Computed values

Task: estimate the HSE06 hybrid DFT result for ordered Ba₂Sb₀.₅As₀.₅ (Cmcm).
Answer: bulk modulus 25 GPa

Task: estimate the HSE06 hybrid DFT result for Li₂GeS₃ (Cc).
Answer: computed smallest direct gap 3.675 eV and hole mass (harmonic mean over directions) 0.808 m_e

Task: estimate the SevenNet-0 (machine-learned potential) result for Sc₂CdIn (Fm3̄m).
Answer: lowest optical phonon at the zone centre (negative if imaginary) 75.88 cm⁻¹

Q: What does r2SCAN meta-GGA give for Cu₇Si (Fm3̄m) (uniaxial [110] strain of -0.5%)?
A: The lowest optical phonon at the zone centre (negative if imaginary) is 86.66 cm⁻¹.

Task: estimate the PET-OMAD-S (machine-learned potential) result for La₃Au₃Bi₂SbH₃ (R3).
Answer: lowest optical phonon at the zone centre (negative if imaginary) 35.64 cm⁻¹

Q: What does vdW-DF2 give for V₂S₅ (C2/c) (remark: doubtful: it includes the strain energy of another functional's geometry)?
A: The formation energy is -0.95 eV/atom.

Task: estimate the r2SCAN meta-GGA result for Cu6AlGa (P-6m2).
Answer: phonon-limited resistivity at 300 K 4.7 μΩ cm

Task: estimate the r2SCAN meta-GGA result for GaAlTe₃ (R3c).
Answer: elastic constant C44 13.58 GPa, Poisson's ratio (Hill average) 0.345, longitudinal speed of sound in a polycrystal 3.753 km/s, transverse speed of sound in a polycrystal 1.824 km/s and elastic Debye temperature 202.2 K

Q: What does DFT (PBEsol) give for NbMo₂Al (Ama2)?
A: The elastic Debye temperature is 488.8 K.

Q: What does DFT (PBEsol) give for MgZn₂O₃ (Cc)?
A: The formation energy is -1.86 eV/atom.

Q: What does DFT-LDA give for Ti₂NbFe₂Pd (I4/mmm)?
A: The computed band gap is 0.00 eV.

In experiments on LiTaO3 (R3c), the band gap is 4.7 eV.
Q: What does HSE03 give for LiTaO₃ (Cmmm)?
A: The computed band gap is 3.59 eV.

Task: estimate the HSE06 hybrid DFT result for BaSrLaRuO₆ (R3) (remark: not the ground state; doubtful: two programs disagree under PBEsol).
Answer: largest spin moment on one atom 1.890 μB

Q: What does DFT (PBEsol) give for ordered Na₀.₅Li₀.₅MgI₃ (Cm)?
A: The formation energy is -1.25 eV/atom.

Task: estimate the DFT (PBEsol) result for In₄PNSb₂ (Amm2).
Answer: density of states within about 0.2 eV of the Fermi level 0.344 states/eV per atom

Q: What does r2SCAN meta-GGA give for double perovskite Ba₂LuNbO₆ (remark: doubtful: two programs disagree under PBEsol)?
A: The lowest optical phonon at the zone centre (negative if imaginary) is -25.95 cm⁻¹.